Computed values

Crystal  Case  Theory  Remark  Result
H/Si(110) surface, H-covered everywhere but the reaction site  reaction Ge2H6(g) → Ge2H5* + H* (dissociative adsorption) at two bonded surface atoms (bare Si and bare Si), cell cross-section 1.25 nm² parallel to the surface  transition-state theory on HSE06-D3(BJ)//r²SCAN+rVV10 with a ωB97M-V cluster correction  r2SCAN+rVV10 missed its lab check on barriers  base-10 logarithm of the rate constant (s⁻¹) at 800 °C, with the adsorbed state as the initial state 9.9; base-10 logarithm of the rate constant (s⁻¹) at 1000 °C, with the adsorbed state as the initial state 10.3
Cl-covered Si0.5Ge0.5(001)-2×1, strained to the lattice of Si (−2.0%)  reaction SiCl2(g) + Cl* → SiCl3* (insertion in a surface bond) at a surface Si atom, 2.36 nm² cell  transition-state theory on ωB97M-V//r²SCAN+rVV10 with a CCSD(T) cluster correction  not checked against measurements; one random arrangement of the alloy  base-10 logarithm of the rate constant (s⁻¹) at 800 °C, with the adsorbed state as the initial state 9.0